- bare Ge(100), with buckled dimers (p(2×2)), I atom (in I2Si; bonded to Si, and to Ge of the surface; one of 2 alike) of reacted SiI4 (split into I2Si (on Ge) and 2 × I (on Ge)), coverage 0.78 per nm²: HSE06 ΔSCF on r2SCAN+rVV10 geometries (remark: its lab check passed, but had no case like this; other products may be lower) I 3d5/2 core ionization energy (relative to the vacuum level of the surface with no adsorbate, calibrated using one experimental peak) 624.54 eV
- anatase TiO₂(001) hydroxylated to 4.7 terminal OH groups/nm², I atom (bonded to Ti of the surface) of reacted SiH2I2 (split into H2ISi (on O) and I (on Ti)), surface concentration Γ = 0.78 nm⁻²: HSE06 ΔSCF on r2SCAN+rVV10 geometries (remark: its lab check passed, but had no case like this; the real surface's full reconstruction is left out; other products may be lower) I 3d5/2 core ionization energy (relative to the vacuum level of the surface with no adsorbate, calibrated using one experimental peak) 624.21 eV
- bare NiSi(010), in the setting Pnma, whose b is the shortest axis, I atom (bonded to Hf, and to Ni and Si of the surface) of intact adsorbed HfI4, coverage 0.89 per nm²: PBEsol ΔSCF on r2SCAN+rVV10 geometries (remark: its lab check passed, but had no case like this; the thin slab distorts; the surface is metastable, as it has a lower form; partly dissociated, with a bond stretched by over 18%; at best metastable, as a reacted form is lower) I 3d5/2 binding energy (referenced to the Fermi level, calibrated to one measured line) 619.37 eV
- bare InP (110) substrate, I atom (in H2ISi; bonded to Si, and to In of the surface) of reacted SiH2I2 (split into H2ISi (on In and P) and I (on In)), surface concentration Γ = 0.68 nm⁻²: PBEsol ΔSCF on r2SCAN+rVV10 geometries (remark: its lab check passed, but had no case like this; other products may be lower) I 3d5/2 core ionization energy (relative to the vacuum level of the surface with no adsorbate, calibrated using one experimental peak) 625.44 eV
- Ir(111)-(2×2)-O (θ = 1/4, fcc sites), I atom (in I3Ti; bonded to Ti) of reacted TiI4 (split into I3Ti (on Ir and O) and I (on Ir)), surface concentration Γ = 0.98 nm⁻²: r2SCAN ΔSCF on r2SCAN+rVV10 geometries (remark: its lab check passed, but had no case like this; other products may be lower) I 3d5/2 binding energy (referenced to the Fermi level, calibrated to one measured line) 618.41 eV